- sapphire (Al2O3), Ga_Al–Mg_Al center, charge +2, spin 3/2, about C1 symmetry, nucleus: O with 4 Al at 1.87 to 2.02 Å, 4.47 Å from the atom with the most spin: DD-PBE0 on HSE06 geometries isotropic part of the ¹⁷O hyperfine tensor -6.69 MHz, electron–nuclear dipolar coupling constant T for ¹⁷O (A∥ = A_iso + 2T) -6.45 MHz, ¹⁷O nuclear quadrupole coupling e²Qq/h -0.99 MHz, atomic spin population (Voronoi partitioning) 0.107 electrons
- monoclinic HfO2 in P21/c, Ca on Hf's site next to a vacancy of O, charge +1, spin 1/2, on the O site with 3 Hf at a mean 2.08 Å, about C1 symmetry, nucleus: O with 3 Hf at 2.02 to 2.15 Å, 2.93 Å from the atom with the most spin: HSE (remark: this charge is never the stable one) isotropic part of the ¹⁷O hyperfine tensor -3.52 MHz, electron–nuclear dipolar coupling constant T for ¹⁷O (A∥ = A_iso + 2T) -4.21 MHz, ¹⁷O nuclear quadrupole coupling e²Qq/h -0.95 MHz, ηQ 0.68, atomic spin population (Voronoi partitioning) 0.022 electrons, atomic s spin population ρs (PAW sphere) 0.001 electrons